Calculated properties

We ran HSE06 at r2SCAN's lattice on a complex of tin substituting for germanium and hydrogen in an interstitial position in zinc-blende SiGe (ordered alloy, charge state -1, C_3v symmetry) (remark: the cell may be too small) and found that its H-Si bond distance at the defect in the 64-site cell with one k-point is 1.598 Å. When a complex of tin at a substitutional site and hydrogen in an interstitial position in diamond cubic Si (q = +1, point group Cs) is calculated with HSE06 at r2SCAN's lattice, the H-Si bond distance at the defect in the 64-site cell with one k-point is 1.527 Å.